Calculated properties

Co$_2$AlSi$_2$ (space group #164), gold at the aluminum position (AuAl), 1-in-6 replacement | N12-SX | density of states N(E) averaged over approximately E$_F$ ± 0.4 eV: 0.227 states/eV per atom
CaH$_2$PbO$_2$Br$_2$ (010) surface (space group #8), t$_{film}$ = 5.8 Å | HSE | VBM depth below vacuum: 7.10 eV
Ta$_2$WMo$_2$Si$_3$ (space group #15), lead at the tantalum position (PbTa), 1-in-8 replacement | r²SCAN | substitutional energy: 4.99 eV
Sc$_2$RuCo (space group #123) | PET-OMat-S (machine-learned potential) | G$_H$: 49.60 GPa | polycrystalline Young's modulus (Hill): 131.2 GPa | stiffness matrix element C11: 210.1 GPa | stiffness matrix element C12: 79.88 GPa | stiffness matrix element C13: 81.05 GPa | stiffness matrix element C33: 206.1 GPa
FrPtF$_6$ (space group #166), silver at the platinum position (AgPt), 1-in-4 replacement | mBEEF (remark: doubtful: it includes the strain energy of another functional's geometry) | substitutional energy: 2.89 eV
Al$_2$BP$_3$, (100)-oriented slab, around 7 Å in thickness, indices relative to the ordered structure's axes, outermost P exchanged for As | HISS | computed min. direct gap: 1.674 eV
Au$_3$Cu$_2$, (001)-oriented slab, ~13 Å thick ({111} of the parent tetragonal lattice), outermost Au replaced by Pd | vdW-DF3-opt2 | vacuum work function: 4.99 eV
Zr$_3$NbGa$_2$C$_2$ (11$\bar{2}$0) surface (space group #156), t$_{film}$ = 8.1 Å | r2SCAN+D3(BJ)+SOC | density of states N(E) averaged over approximately E$_F$ ± 0.2 eV: 0.568 states/eV per atom
Ni$_6$GeTe$_2$ (100) surface (space group #107), t$_{film}$ = 7.4 Å | HSE (remark: doubtful: it includes the strain energy of another functional's geometry) | surface energy γ: 1.08 J/m^2
CePt$_3$B (space group #221) | r²SCAN | highest spin magnetic moment among all atomic sites: 0.541 μ_B
L21 TiCu$_2$Al (110) surface, t$_{film}$ = 4.2 Å | r²SCAN | vacuum work function: 4.35 eV
Ga$_4$Al$_4$Te$_3$Se$_5$ (space group #156), neutral vacant tellurium site (VTe) (site 2 of 3), 48-atom supercell, elemental reference states | MS0 (remark: doubtful: it includes the strain energy of another functional's geometry) | E$_f$: 1.84 eV
Mg2CdZnTe4 (space group Cm) | LDA | electron band mass: 0.12 m₀
AuBi, (001) film, about 12 Å thick | HSE12s+SOC | density of states N(E) averaged over approximately E$_F$ ± 0.2 eV: 0.377 states/eV per atom
Zn5CdBe2S4Te4 (space group Cm) | HSE | ΔH$_{mix}$ relative to Cd$_3$BeS$_2$Te$_2$ (Pm) and Zn$_3$BeS$_2$Te$_2$ (Pm): 0.005 meV/atom
Zr3SSe3Te2 (space group P3m1), P substituting for Te (site 1 of 2), 1 in 8 | r2SCAN+D3(BJ) | density of states N(E) averaged over approximately E$_F$ ± 0.4 eV: 0.184 states/eV per atom
Hf2Rh (space group Fd-3m) | rVV10 | density of states N(E) averaged over approximately E$_F$ ± 0.4 eV: 0.925 states/eV per atom
Ag$_2$ZnF$_5$ (001) surface (space group #63), t$_{film}$ = 10.6 Å | r2SCAN+SOC | vacuum work function: 7.12 eV
Nb$_5$Mo$_3$ (space group #123) | r²SCAN | density of states N(E) averaged over approximately E$_F$ ± 0.2 eV: 0.816 states/eV per atom
Hf3TaMn4 (space group P4/mmm), (110) surface, 6.6 Å film | r²SCAN | density of states N(E) averaged over approximately E$_F$ ± 0.2 eV: 0.911 states/eV per atom | spin polarisation near the Fermi level: -49.16 % | highest spin magnetic moment among all atomic sites: 3.281 μ_B
HfSn$_3$S$_7$Se (space group #160), neutral tin interstitial (Sn$_\text{i}$), calculated in a cell of 24 atoms | r²SCAN | maximum change in position of a host atom: 0.278 Å
Sc$_2$Cu$_4$Ni$_2$Ge (space group #12) | LDA | density of states N(E) averaged over approximately E$_F$ ± 0.4 eV: 0.521 states/eV per atom
Zr$_4$MoIr$_3$ (space group #139) | r²SCAN | density of states N(E) averaged over approximately E$_F$ ± 0.4 eV: 0.443 states/eV per atom
TaSi$_2$C$_3$ (11$\bar{2}$0) surface (space group #156), t$_{film}$ = 5.6 Å | GGA-PBEsol | surface energy γ: 0.81 J/m^2